First-principles data

1. bare (110)-oriented molybdenum surface, surface Mo atom (bonded to 10 Mo, and to O of the adsorbate; 0.1 Å above the adsorbate-free surface's top heavy atom; one of 2 alike) beside the adsorbed product of the step MoO2Cl* → MoO2* + Cl* (earlier: MoO2Cl2 dissociates at its bond to Cl), coverage 0.89 per nm²: PBEsol ΔSCF on r2SCAN+rVV10 geometries (remark: its lab check passed, but had no case like this; the product may have lower forms) core-level Mo 3d5/2 binding energy (from the Fermi level, calibrated to one measured line) 227.91 eV, core-level Mo 3d5/2 binding-energy shift (relative to the substrate's own line) 0.01 eV